formula  symmetry  system  method  remark  result
V4AuAlC2  P-6m2  -  r2SCAN  -  e-ph resistivity at 300 K (I ∥ ab) 20.45 μΩ·cm; phonon-induced electrical resistivity in the c direction at 300 K 63.28 μΩ·cm; electron-phonon coupling constant λ 0.258; conduction-electron mean free path at 300 K 6.830 nm
CaAlSb  I4/mmm  -  LDA  -  density of electronic states g(E) within roughly 0.2 eV on either side of the Fermi level 0.477 states/eV per atom
MgGa2GeN4  I-42m  -1.5% axial strain in the [001] direction  BEEF-vdW  -  ΔE vs. the undeformed cell 1.067 meV atom⁻¹; uniaxial stress σ (positive in tension) -1.819 GPa
LaAsS2  P1  in the unit cell of ScAsS2  HISS  -  calculated energy gap 0.3 eV
Sr3Sc2Au2O5Se2  I4/mmm  -  LDA  doubtful: it includes the strain energy of another functional's geometry  ΔE_f -2.6 eV per atom
SrMg2Bi2  I4/mmm  -2% biaxial strain in the (001) plane  HSE06  -  calculated energy gap 0.6 eV
Hf3Co  P4/mmm  -  PBEsol  -  crystal density 13.63 g/cm³; mean nearest-neighbour distance 2.795 angstrom; lattice parameter a 3.161 angstrom; lattice constant c 7.245 angstrom; average distance from the Hf site to its 12 nearest neighbors 3.011 angstrom
MgIn2SeSTe2  P1  -  PBEsol  doubtful  mean electronic dielectric constant ε_∞ 7.892; direction-averaged n(0) 2.809
MgCrBr6  R-3  -  r2SCAN  -  net magnetization 0.3 μB/atom
ScZnAlO4  R3m  under uniaxial strain of -3.6% in the [0001] direction, other dimensions fixed  PET-OMat-S (machine-learned potential)  -  ΔE vs. the undeformed cell 13.45 meV atom⁻¹; uniaxial stress σ (positive in tension) -11.00 GPa
Ga2AsN  Cm  -  SOGGA  -  alloy formation enthalpy from the P63mc parent compounds GaN and GaAs 169.0 meV atom⁻¹
Y2TiNbGe2  P-4m2  on the lattice of Sc2TiNbGe2  PBEsol  doubtful: two programs disagree under PBEsol  net magnetization 0.1 μB/atom